DFT results

Calculations on VCrNi6 (Pmm2) with r²SCAN yield a maximum sphere-projected spin moment of 2.33 Bohr magnetons. With r²SCAN, we obtain for Yb2Te2S2O13 (P-1) a maximum sphere-projected spin moment of 0.95 Bohr magnetons. Calculations on Ba3Cu2HgO6 (P4/mmm) with r²SCAN+U yield a maximum sphere-projected spin moment of 0.55 Bohr magnetons. Calculations on orthorhombic La₄TiSn₈ (Pmm2, no. 25) with r²SCAN yield a maximum sphere-projected spin moment of 0.90 Bohr magnetons. With r²SCAN+rVV10, we obtain for tetragonal Ba₄Fe₂S₄I₅ (I4/m, no. 87) a maximum sphere-projected spin moment of 3.20 Bohr magnetons. With r²SCAN, we obtain for CoIr (P4/mmm) a maximum sphere-projected spin moment of 1.99 Bohr magnetons. Calculations on Nb3Mn8In (Cm) with r²SCAN yield a maximum sphere-projected spin moment of 3.18 Bohr magnetons. With r²SCAN, we obtain for tetragonal V₃Cr₂Ga (P4/mmm, no. 123) a maximum sphere-projected spin moment of 1.57 Bohr magnetons. Calculations on CeRhSi3 (I4mm) with r²SCAN yield a maximum sphere-projected spin moment of 0.82 Bohr magnetons. When CeRhSi3 (I4mm) is measured, the ordered moment is 0.13 μB (tetragonal, for Ce, neutron diffraction). Calculations on monoclinic Ca₄Mn₄O₁₁ (P2₁, no. 4) with r²SCAN+U yield a maximum sphere-projected spin moment of 3.11 Bohr magnetons, an average spin splitting in the highest 1 eV of occupied states of 0.013 eV and a mean spin-splitting energy over the first 1 eV of the unoccupied bands of 0.019 eV. With r²SCAN+U, we obtain for monoclinic CdCo₃P₈O₂₄ (C2, no. 5) a maximum sphere-projected spin moment of 2.65 Bohr magnetons. With r²SCAN, we obtain for orthorhombic LaYIn₂ (Pmmm, no. 47) a maximum sphere-projected spin moment of 0.22 Bohr magnetons. Calculations on triclinic KMn₂O₄ (P1̄, no. 2) with r²SCAN+U yield a maximum sphere-projected spin moment of 3.31 Bohr magnetons. With r²SCAN+U, we obtain for orthorhombic BaCoO₂Br (Cmcm, no. 63) a maximum sphere-projected spin moment of 1.74 Bohr magnetons. With r²SCAN, we obtain for orthorhombic CsK₅Ru₂O₉ (Pnma, no. 62) a maximum sphere-projected spin moment of 0.88 Bohr magnetons and a relative energy of the lowest-lying non-altermagnetic spin structure (lowest altermagnet taken as zero) of -0.7 meV per magnetic atom. Calculations on orthorhombic BaVS₃ (Cmc2₁, no. 36) with r²SCAN yield a maximum sphere-projected spin moment of 0.89 Bohr magnetons and a relative energy of the lowest-lying non-altermagnetic spin structure (lowest altermagnet taken as zero) of -29 meV per magnetic atom. With r²SCAN, we obtain for monoclinic Hf₂MnSi₂ (C2/m, no. 12) a maximum sphere-projected spin moment of 2.60 Bohr magnetons. With r²SCAN, we obtain for TiMnB4 (P6/mmm) a maximum sphere-projected spin moment of 2.81 Bohr magnetons. Calculations on monoclinic Cs₃Sr₂NpSe₆ (C2/m, no. 12) with r²SCAN+rVV10 yield a maximum sphere-projected spin moment of 2.65 Bohr magnetons. With r²SCAN+rVV10, we obtain for monoclinic NaIrCl₆ (C2/c, no. 15) a maximum sphere-projected spin moment of 0.78 Bohr magnetons and a relative energy of the lowest-lying non-altermagnetic spin structure (lowest altermagnet taken as zero) of -25 meV per magnetic atom. Calculations on orthorhombic VRuSi (Ima2, no. 46) with r²SCAN yield a maximum sphere-projected spin moment of 1.59 Bohr magnetons and a relative energy of the lowest-lying non-altermagnetic spin structure (lowest altermagnet taken as zero) of -60 meV per magnetic atom. Calculations on triclinic La₆TcBr₁₀ (P1̄, no. 2) with r²SCAN+rVV10 yield a maximum sphere-projected spin moment of 0.22 Bohr magnetons. Calculations on Fr2NiF4 (I4/mmm) with r²SCAN+U yield a maximum sphere-projected spin moment of 1.73 Bohr magnetons. Calculations on monoclinic In₂AlCrS₆ (C2/c, no. 15) with r²SCAN yield a maximum sphere-projected spin moment of 2.76 Bohr magnetons. With r²SCAN, we obtain for tetragonal Fe₂AuAl₃ (P4/mmm, no. 123) a maximum sphere-projected spin moment of 1.65 Bohr magnetons. Calculations on triclinic CoH₁₀As₄O₁₆ (P1̄, no. 2) with r²SCAN+U+rVV10 yield a maximum sphere-projected spin moment of 2.62 Bohr magnetons. Calculations on orthorhombic Pb₃TcO₆ (Cmc2₁, no. 36) with r²SCAN+rVV10 yield a maximum sphere-projected spin moment of 0.40 Bohr magnetons and a relative energy of the lowest-lying non-altermagnetic spin structure (lowest altermagnet taken as zero) of -3.6 meV per magnetic atom. With r²SCAN+rVV10, we obtain for triclinic C₈H₂₂MnSi₂ (P1̄, no. 2) a maximum sphere-projected spin moment of 3.90 Bohr magnetons. With r²SCAN, we obtain for CoNi4Zn3 (P4/mmm) a maximum sphere-projected spin moment of 2.10 Bohr magnetons. Calculations on rhombohedral Sr₃Th₃NpN₈ (R3̄m, no. 166) with r²SCAN yield a maximum sphere-projected spin moment of 1.15 Bohr magnetons. With r²SCAN+U, we obtain for monoclinic NaLaCoWO₆ (P2₁, no. 4) a maximum sphere-projected spin moment of 2.61 Bohr magnetons and a relative energy of the lowest-lying non-altermagnetic spin structure (lowest altermagnet taken as zero) of -3.5 meV per magnetic atom. Calculations on rhombohedral Cs₂CeV₃F₁₂ (R3̄m, no. 166) with r²SCAN+U yield a maximum sphere-projected spin moment of 2.02 Bohr magnetons.